Computed values

Calculations on the gas-phase reaction Zn(NEtMe)2 + H2S → Zn(NEtMe)(SH) + HNEtMe with ωB97M(2)//PBE0-D3(BJ) (remark: not checked against measurements) yield an enthalpy change of the reaction at 298 K of -74.3 kJ mol⁻¹.
With PBEsol, we obtain for rutile TiO2 with 2 Al for Ti and 1 O vacancy in 8 formula units (lowest arrangement found, (101) film clamped to the lattice of IrO2, space group P1) (remark: not checked against measurements) an E(strained) − E(stress-free) of 3.7 meV per formula unit, an average biaxial stress (+ tensile, − compressive) of -0.6 GPa, an in-plane strain εa imposed through the basal lattice constant (tensile > 0) of -1.66 % and an in-plane epitaxial strain applied through c (positive for tension) of 7.02 %.
With B3LYP-D4/C-PCM with no outer waters, we obtain for [Cu(SO4)(H2O)5] in water (octahedral, doublet, ligand bound by 1 sulfuryl O; ligand, in any protonation state: sulfate) a highest vibrational wavenumber in the harmonic approximation of 3844 1/cm.
With r2SCAN+rVV10, we obtain for tetragonal (P42/nmc) HfO2 with N on 3.12% of the anion sites and F on 3.12% of the anion sites (Hf32O60N2F2 supercell, zero stress) (remark: not checked against measurements; the tetragonal cell is distorted, and is tetragonal only on average) a shortest lattice parameter of the pseudocubic cell of 5.055 Å, an intermediate pseudocubic lattice parameter of 5.083 Å and a long-axis lattice parameter of the pseudocubic cell of 5.188 Å.
With r2SCAN+rVV10, we obtain for sulfur at the coherent interface between copper (111) and bilayer hexagonal BN (areal solute density 1/0.66 nm⁻², commensurate 1:1 surface cells, θ = 0°, ε(BN) = 0.7%, 0.7%) (remark: not checked against measurements; an idealized interface, with no sites tried inside the BN) a ΔE_seg for the most stable segregation site, bulk Cu substitutional reference (negative = attractive) of -1.53 eV.
With HSE06 on r2SCAN geometries, we obtain for a Ga atom (bonded to 4 O at 1.82 to 1.88 Å) in amorphous In-Ga-Zn-O (In:Ga:Zn = 2:3:1) (quenched structure 2, no defects) (remark: such values missed their lab check; a learned potential made the glass) a ⁷¹Ga C_Q of 16.2 MHz.
Calculations on a pseudomorphic Pd overlayer on Cu(111) (1 monolayer) with r2SCAN+rVV10 yield a work function (WF) of 5.21 eV, a d_min(first layer–Cu_sub) of 2.63 Å, a Bader partial charge per atom in the first layer of -0.13 e, an absolute value of the Hirshfeld-projected spin moment per atom, top layer of 0.00 μ_B and a d-band centre of the outermost atomic layer, referenced to the Fermi energy of -2.62 eV.
Calculations on a surface O atom (bonded to H and 3 Al; donating an H bond to O; 0.1 Å below the adsorbate-free surface's top heavy atom) beside reacted EtCOOH (split into C3H5O2 (on Al) and H (on O)) on pristine (0001) facet of α-phase Al2O3 (at a coverage of 0.73/nm²) with PBEsol ΔSCF on r2SCAN+rVV10 geometries (remark: other products may be lower) yield an O 1s binding energy (referenced to the vacuum level of the adsorbate-free surface, calibrated to one measured line) of 537.27 eV and a ΔEB(O 1s) relative to the substrate line of 1.80 eV.
Calculations on gaseous i-C3F7CN (name: heptafluoroisobutyronitrile) with B2GP-PLYP-D3(BJ)//ωB97X-D3(BJ) yield a first vertical ionization energy of 13.71 eV.
With r2SCAN, we obtain for an O atom (bonded to 1 In, 1 Ga and 2 Zn; 3.99 Å from the defect) at interstitial H (charge -1; as a hydroxyl; nearest metals Zn at 2.5 Å, Ga at 2.5 Å, In at 2.6 Å, Zn at 2.6 Å and Zn at 2.9 Å) in amorphous In-Ga-Zn-O (In:Ga:Zn = 1:3:6) (remark: not checked against measurements; a learned potential made the glass; metals trap two of the electrons, and in HSE06 such forms are almost never as stable as charge +1; includes a lasting rearrangement of the glass; without the cell's charged background, about 0.2 eV higher per unit of positive charge; with the core hole its sign may differ) an initial-state O 1s core-level shift (CLS) from the mean O binding energy in the defect-free film of 0.70 eV and an initial-state O 1s core-level binding energy shift relative to the same atom in the defect-free structure of 0.04 eV.
With r2SCAN-D4/SMD//B3LYP-D4 with no outer waters, we obtain for the aqueous conversion of [Cu(C2H4N4)(OH)] (linear, singlet, ligand bound by 1 ring N, protonated at ring N) to [Cu(C2H3N4)(H2O)] (linear, singlet, ligand bound by 1 ring N) (balanced by liquid water; ligand, in any protonation state: 3-amino-1,2,4-triazole) (remark: not checked against measurements) a ΔG°(25 °C) of 20.7 kJ mol⁻¹.
Calculations on C15 ZrMo2 (Fd-3m) (averaged over orientations, single crystal with fully diffuse surfaces) with r2SCAN + a Boltzmann size-effect model (remark: not checked against measurements; its bulk resistivity comes from a calculation that missed its lab check) yield a resistivity at 295 K for a film thickness of 5 nm of 24.3 uOhm cm, a resistivity at 295 K for a film thickness of 10 nm of 18.7 uOhm cm, a resistivity at 295 K for a film thickness of 20 nm of 15.7 uOhm cm and a resistivity at 295 K for a film thickness of 50 nm of 13.9 uOhm cm.
With r2SCAN, we obtain for F interstitial in amorphous In-Ga-O (In:Ga = 1:1) (site where it relaxes to a fluoride ion in charge state -1, F coordinated to two In atoms at 2.16 and 2.28 Å, EF at the CBM, relative to ½F2) (remark: a learned potential made the glass; not checked against measurements; one site in one model) a formation energy in charge state -1 of -3.30 eV.
With RPBE, we obtain for substitutional magnesium in face-centered cubic Au (remark: the same calculation in PBEsol missed its lab check) a relaxation volume of -0.7 Å3, a formation energy sensitivity to equibiaxial tensile strain in the (111) plane, ∂E_form/∂ε of 3 meV/% and a formation energy change per unit tensile strain under [100] uniaxial stress of 0 meV/%.
Calculations on N-doped rutile TiO2 (2 N on O sites and 1 O vacancy per 16 formula units) (stress-free monoclinic cell (Cm), most stable ordering examined, axes of the rutile prototype with a ≤ b, constant-strain values for one domain at 0 K) with LDA (remark: the same calculation in r2SCAN+rVV10 missed its lab check; the cell is polar, so this may be a frozen ferroelectric's response; undoped rutile TiO2 comes out much too soft) yield a secant permittivity along c between ±1 MV/cm of 238, a field-induced polarisation along c at 1 MV/cm, stiffer sense of 16.99 μC/cm², a stored energy density at 1 MV/cm along c (stiffer field polarity) of 7.06 J/cm³, an electric polarisation induced by a 1 MV/cm field in the more polarisable sense of the c axis of 25.03 μC/cm² and a c-axis energy storage density (ESD) at 1 MV/cm for the softer polarity of 9.98 J/cm³.
With r2SCAN+rVV10, we obtain for the reaction imidazole → N2C3H3* + H* (by N-H scission, with the H going to the surface's N) on pristine TiN(100) (slab cell with a surface area of 1.16 nm²) a Bader atomic charge of the Ti atom taking part in the reaction, at the transition state of 1.83 e and a Bader atomic charge of the H atom taking part in the reaction, at the transition state of 0.49 e.
With ωB97X-D3(BJ), we obtain for gaseous SbO2Br⁺ (doublet, cation of: bromodioxoantimony) an E_ZPE of 0.145 eV.
With r2SCAN+rVV10//rev-vdW-DF2, we obtain for Mo(OH)(ads) + H(ads) → Mo(ads) + H2O(ads) on Si-terminated Mo3Si(110) (remark: the same calculation in rev-vdW-DF2 missed its lab check; the saddle is only one stage's, and another may be higher; DFT didn't follow the whole path) a ΔE‡ from the separately adsorbed reactants of 1.86 eV.
Calculations on gallium at the magnesium position in rocksalt MgO (charge -1, atom: Mg with 6 O at 1.95 to 2.12 Å, 4.3 Å from the defect) with HSE06 ΔSCF on r2SCAN geometries (remark: such values missed their lab check, which had only other elements; the frozen core may make Mg's shifts 10 to 20% too large) yield a ΔBE(Mg 2p) vs. defect-free bulk of -0.76 eV.
Calculations on the dipolar dissociation (DD) channel e⁻ + Sb(CF3)Cl2 → [CF3]⁻ + [SbCl2]⁺ + e⁻ (gas phase) with B2GP-PLYP-D3(BJ)//ωB97X-D3(BJ) (remark: not checked against measurements) yield a thermochemical threshold at 0 K of 8.82 eV.
With B3LYP-D4/C-PCM, we obtain for the intermediate in the aqueous cleavage of the Si-C bond of Si(OH)3-CH2SiH3 (a cluster model of SiC or SiCO) by acid hydrolysis with H3O⁺ (6 further explicit waters, etchant at 1 mol/L, direct path with no adduct; at this point: with the bond whole) a r(Si–C_leaving) of 2.103 Å.
Calculations on interstitial H near the interface of amorphous HfO2 on monolayer WSe2 (0.4 Å into the monolayer WSe2 from interface 1, bonded to 1 O at charge +1, bonded to 1 Hf at charge -1) with TASK (remark: one site in one model; one charge is only metastable; its depth differs with its charge; the same calculation in HSE06 missed its lab check) yield an Et − EV (+1/0, ML WSe2) of 2.67 eV and an Et − EV (0/-1, ML WSe2) of -0.38 eV.
With RPBE on rescaled r2SCAN geometries, we obtain for a free-standing 1.86 nm thick (100) film of NiAl (Pm-3m) (13 atomic layers, both faces Al-terminated, 300 K, current along [010]) (remark: not checked against measurements) a ballistic conductance per unit width of 24.1 G₀/nm, a ballistic conductance per unit cross-sectional area of 0.984 ×10¹⁵ S/m², a ballistic conductance per area normalized to the bulk value of 1.02 and a bulk-normalized conductivity (CRTA, same τ as bulk) of 0.964.
Calculations on water attack on cluster-modeled GaP (Ga(OH)2(H2O)-PH2) with Ga-P bond rupture in aqueous solution (2 extra explicit H2O, pure water, hydrolysis reaction) with r2SCAN-D4/SMD//B3LYP-D4 (remark: this method missed its lab check; in ωB97M-V/SMD it lies below a neighboring minimum, so is no barrier from that side; includes the metal's uptake of water; the metal may hold too few waters) yield a free energy of the second transition state (Ga–P bond breaking) relative to the isolated reactants at 25 °C of 2.6 kJ mol⁻¹.
With r2SCAN on r2SCAN+rVV10 geometries, we obtain for W-site-doped 2H-WSe2 (P63/mmc) with an atomic ratio Nb/(W + Nb) of 2% (3.2×10²⁰ cm⁻³) (layered bulk, neutral dopants in a periodic supercell, undoped r2SCAN+rVV10 lattice parameters, without SOC) (remark: not checked against measurements) an energy of the conduction valley at 0.25 of the way from K to H relative to the band edge (undoped host) of 0.255 eV, a change on doping in the energy of the conduction valley at 0.25 of the way from K to H relative to the band edge of 0.000 eV, a depth of the valence valley at K below the valence band edge (undoped host) of 0.225 eV and a change on doping in the depth of the valence valley at K below the valence band edge of -0.023 eV.
Calculations on an O atom (bonded to 2 In and 2 Zn; 3.92 Å from the defect) at interstitial H (charge +1; as a hydroxyl; nearest metals In at 2.5 Å, In at 2.6 Å, In at 2.9 Å, In at 3.2 Å and Zn at 3.2 Å) in indium zinc oxide (amorphous, 1 In per 1 Zn) with r2SCAN (remark: not checked against measurements; a learned potential made the glass; includes a lasting rearrangement of the glass; without the cell's charged background, about 0.2 eV higher per unit of positive charge; with the core hole its sign may differ) yield an initial-state O 1s core-level shift (CLS) from the mean O binding energy in the defect-free film of -0.13 eV and an initial-state O 1s core-level binding energy shift relative to the same atom in the defect-free structure of -0.04 eV.
With harmonic transition-state theory on RPBE//rev-vdW-DF2, we obtain for the surface reaction CH3C(O)NCH_ads → CH3C(O)NC_ads + H_ads on single-crystal Ir(111) (remark: no saddle, as the path falls straight to the products) a 200 °C forward rate constant, log10(k/s⁻¹) of 10.3, a 300 °C forward rate constant, log10(k/s⁻¹) of 10.7, a 400 °C forward rate constant, log10(k/s⁻¹) of 11.1 and a log10(k_rev/s⁻¹) at 300 °C, per site at unit coverages of 5.2.
With transition-state theory on optB88-vdW//r2SCAN+rVV10, we obtain for the reaction [C2H3O2]* + Ru(acac)3 → acac* + [C2H3O2]Ru(acac)2 (Ru(acac)3 = tris(acetylacetonato)ruthenium) at a full inhibitor layer of acetic acid (bound by AcOH + NH2* → C2H3O2* + NH3; 4.3 per nm²), less one molecule per cell, on a-Si3N4 slab terminated by NH2 (4.3 nm⁻²) and NH (4.3 nm⁻²) (cell footprint 1.16 nm², gas pressure set to 10 Pa) (remark: not checked against measurements; its edge-sharing tetrahedra may be unusually reactive; one patch of a glass that a learned potential made; the slab has a lower form; with estimated vibrations) a lg(k/s⁻¹) for the reaction starting from the adsorbed state, 250 °C of -21.8.
With ωB97M-V/SMD//B3LYP-D4, we obtain for the intermediate in the aqueous cleavage of the Ga-As bond of Ga(OH)2(H2O)-AsH2 (a cluster model of GaAs) by acid hydrolysis with H3O⁺ (4 further explicit waters, etchant at 1 mol/L, hydrolysis; at this point: with the bond whole and no new group other than water on the metal) a Ga–As(leaving group) Wiberg bond index of 0.48, an IAO atomic charge at the Ga centre of 1.23 e and an IAO-derived partial atomic charge on the As being displaced of 0.31 e.
Calculations on an F atom (bonded to C; one of 2 alike) of intact adsorbed CHF3 on bare C54-phase TiSi2(001) (at a coverage of 0.64/nm²) with r2SCAN on r2SCAN+rVV10 geometries (remark: the thin slab distorts; the surface is metastable, as it has a lower form) yield a ground-state partial charge on F from Bader analysis of -0.67 e, an atoms-in-molecules (AIM) charge on F with the core vacancy present and its charge counted of 0.02 e and a Bader electrons gained by the adsorbate upon core-hole creation (overestimates the charge transfer) of 0.36.
With r2SCAN, we obtain for interstitial F at the metastable form of the coincidence interface of C54 TiSi2(001) with N-terminated wurtzite AlN(000-1) (one solute atom per 0.79 nm², matched at 4:9 surface cells, rotated by 0.1°, AlN strained by 2.5% and 1.9%, with a the shortest axis and c the longest) (remark: not checked against measurements; an idealized interface, with no sites tried inside the AlN; the clean interface may be only metastable) a most negative segregation energy from an interstitial site in bulk TiSi2 (negative if segregation is favoured) of -3.79 eV.
Calculations on the bimolecular gas-phase addition step HCl + RuOF4 → Ru(OH)ClF4 with ωB97M-V//ωB97X-D3(BJ) (remark: not checked against measurements; a structure keeps a stray imaginary mode; spin-contaminated) yield a Δ‡H at 298 K (singlet PES, referenced to separated reactants) of 160.3 kJ mol⁻¹.